{"compound": "alpha-Al2O3", "system": "complex of H at an interstitial site and a native O interstitial, charge +1, C1 symmetry, local vibrational mode: the 3rd highest of 4, a bend or wag of H across its bond to O", "method": "r2SCAN meta-GGA", "share of the mode's kinetic energy (on the defect's H)": 0.91, "share of the mode's kinetic energy (on an O 1.05 Å from the defect's H)": 0.05, "angle of the motion from the c axis (for the defect's H) [degrees]": 68}
{"compound": "diamond cubic Si", "system": "complex of a substitutional Ge impurity and a substitutional N impurity, charge +1, C3v symmetry, local vibrational mode: the only one, 2-fold degenerate", "method": "r2SCAN meta-GGA", "remark": "may depend on the cell's size and k-points", "share of the mode's kinetic energy (on the defect's N)": 0.38, "share of the mode's kinetic energy (on a Si 1.96 Å from the defect's N, the highest in share of 3 such)": 0.05, "share of the mode's kinetic energy (on a Si 1.96 Å from the defect's N, the 2nd highest in share of 3 such)": 0.05, "share of the mode's kinetic energy (on a Si 1.96 Å from the defect's N, the 3rd highest in share of 3 such)": 0.04}
{"compound": "4H-SiC", "system": "complex of an O atom occupying a C lattice site and O at an interstitial site, 4H polytype, charge 0, C1 but nearly Cs symmetry, local vibrational mode: the 2nd highest of 3, an asymmetric Si-O-Si stretch", "method": "r2SCAN meta-GGA", "share of the mode's kinetic energy (on one of the defect's two O)": 0.76, "share of the mode's kinetic energy (on a Si 1.61 Å from the defect's O)": 0.09, "share of the mode's kinetic energy (on a Si 1.62 Å from the defect's O)": 0.08, "angle of the motion from the c axis (for one of the defect's two O) [degrees]": 36}
{"compound": "wurtzite GaN", "space_group": "P63mc", "system": "Li on Ga's site next to interstitial Li, charge -1, Cs symmetry, local vibrational mode: the 9th highest of 9 found about its light atoms, in a phonon gap", "method": "r2SCAN meta-GGA", "remark": "further local modes may be missing", "share of the mode's kinetic energy (on the defect's Li with the longer distance to its nearest N)": 0.24, "share of the mode's kinetic energy (on a nearby Ga, the higher in share of 2 such)": 0.07, "share of the mode's kinetic energy (on a nearby Ga, the lower in share of 2 such)": 0.07, "share of the mode's kinetic energy (on the defect's Li with the shorter distance to its nearest N)": 0.06, "share of the mode's kinetic energy (on a Ga 2.32 Å from the defect's Li)": 0.05, "share of the mode's kinetic energy (on a Ga 2.54 Å from the defect's Li)": 0.05}
{"compound": "bixbyite In2O3", "system": "complex of an In vacancy and H at an interstitial site, charge -2, C1 symmetry, local vibrational mode: the 2nd highest of 3, a bend or wag of H across its bond to O", "method": "r2SCAN meta-GGA", "share of the mode's kinetic energy (on the defect's H)": 0.95, "share of the mode's kinetic energy (on an O 0.99 Å from the defect's H)": 0.04, "angle of the motion from a ⟨110⟩ direction (for the defect's H) [degrees]": 4}
{"compound": "m-HfO2", "system": "complex of a C atom occupying an O lattice site and a Sr atom occupying a Hf lattice site, charge +4, at a 3-fold site of O, C1 symmetry, local vibrational mode: the 4th highest of 4", "method": "r2SCAN meta-GGA", "remark": "may lie within the host's longitudinal optical band", "share of the mode's kinetic energy (on the defect's C)": 0.68, "share of the mode's kinetic energy (on an O 1.28 Å from the defect's C, the higher in share of 2 such)": 0.10, "share of the mode's kinetic energy (on an O 1.28 Å from the defect's C, the lower in share of 2 such)": 0.09, "share of the mode's kinetic energy (on an O 1.29 Å from the defect's C)": 0.08}
{"compound": "quartz (SiO2)", "space_group": "P3_221, no. 154", "system": "complex of a F atom occupying an O lattice site and a Sn atom occupying a Si lattice site, charge +1, C1 symmetry, local vibrational mode: the only one, mainly a stretch of Si-F, in a phonon gap", "method": "r2SCAN meta-GGA", "remark": "may lie within the host's longitudinal optical band", "share of the mode's kinetic energy (on a Si 1.59 Å from the defect's F)": 0.45, "share of the mode's kinetic energy (on the defect's F)": 0.45, "angle of the motion from the c axis (for the defect's F) [degrees]": 68}
{"compound": "beta-Si3N4", "space_group": "P63/m", "system": "C on N's site next to C on Si's site, charge -3, C1 symmetry, local vibrational mode: the highest of 2 found about its light atoms, mainly a stretch of C-C", "method": "r2SCAN meta-GGA", "remark": "further local modes may be missing", "share of the mode's kinetic energy (on one of the defect's two C)": 0.54, "share of the mode's kinetic energy (on the other of the defect's two C)": 0.44, "angle of the motion from the c axis (for one of the defect's two C) [degrees]": 59}